{"compound": "Ag3Al5", "space_group": "P-6m2", "method": "PET-OMat-S (machine-learned potential)", "lowest optical phonon at the zone centre (negative if imaginary) [cm⁻¹]": 27.68}
{"compound": "FrRb2TaO4", "space_group": "I-42m", "system": "-1% biaxial strain in the (001) plane", "method": "r2SCAN", "lowest optical phonon at the zone centre (negative if imaginary) [cm⁻¹]": -32.37, "mean electronic relative permittivity": 2.722, "long-wavelength refractive index (mean over directions)": 1.650, "birefringence (extraordinary less ordinary index)": -0.008}
{"compound": "Pb2SiGe3", "space_group": "Cm", "system": "at 6 GPa", "method": "r2SCAN", "lowest optical phonon at the zone centre (negative if imaginary) [cm⁻¹]": 34.03}
{"compound": "ordered Mg0.4Zn0.6S", "space_group": "R3m", "method": "PBEsol", "lowest optical phonon at the zone centre (negative if imaginary) [cm⁻¹]": 45.32, "mean lattice thermal conductivity at 300 K [W/(m K)]": 14.26, "lattice thermal conductivity across the c axis at 300 K [W/(m K)]": 16.84, "lattice thermal conductivity along the c axis at 300 K [W/(m K)]": 9.090, "mean lattice thermal conductivity at 300 K with a single isotope of each element [W/(m K)]": 14.93}
{"compound": "VCu3", "space_group": "Pm-3m", "method": "optB88-vdW", "lowest optical phonon at the zone centre (negative if imaginary) [cm⁻¹]": 145.6}
{"compound": "MgO", "space_group": "Fm-3m", "system": "+4.5% shear strain between [001] and [110]", "method": "PBEsol", "lowest optical phonon at the zone centre (negative if imaginary) [cm⁻¹]": 384.5}
{"compound": "Cs5F4Cl", "space_group": "C2/m", "system": "+2.25% shear strain between [100] and [010]", "method": "PBEsol", "lowest optical phonon at the zone centre (negative if imaginary) [cm⁻¹]": 31.23, "mean electronic relative permittivity": 2.463, "long-wavelength refractive index (mean over directions)": 1.570}
{"compound": "CuAgZnSiSTe3", "space_group": "P1", "system": "-0.8% biaxial strain in the (001) plane", "method": "PBEsol", "lowest optical phonon at the zone centre (negative if imaginary) [cm⁻¹]": 40.56}